{"compound": "Cs2TlBr3", "space_group": "Immm, orthorhombic", "method": "rSCAN", "computed Eg (direct) [eV]": 4.197}
{"compound": "InAl6P2As5", "space_group": "Imm2, orthorhombic", "system": "with the lattice vectors of GaAl6P2As5", "method": "DFT-HSE06", "computed Eg (direct) [eV]": 1.957}
{"compound": "Mg2HfGeO6", "space_group": "R3, rhombohedral", "method": "DFT-HSE06", "computed Eg (direct) [eV]": 5.997}
{"compound": "In5AlP4As2", "space_group": "P3m1", "system": "+2% biaxial strain in the (11-20) plane", "method": "HSEsol", "computed Eg (direct) [eV]": 0.621}
{"compound": "PdGa2F8", "space_group": "C2/m, monoclinic", "method": "r2SCAN+rVV10", "remark": "doubtful: a missing or small moment may come from starting with too little spin, or none", "computed Eg (direct) [eV]": 0.753}
{"compound": "Bi2AlS4I", "space_group": "C2/m, monoclinic", "system": "-2% isotropic strain within the (001) plane", "method": "SCAN", "computed Eg (direct) [eV]": 1.396}
{"compound": "PF3", "space_group": "P6_3, hexagonal", "system": "external pressure of 4 GPa", "method": "HSE06+D3(BJ)", "computed Eg (direct) [eV]": 7.518}
{"compound": "CdS", "space_group": "P42/mnm", "expt.": "CdS (hexagonal, P63mc): band gap 2.42 eV", "method": "rVV10", "computed Eg (direct) [eV]": 0.989}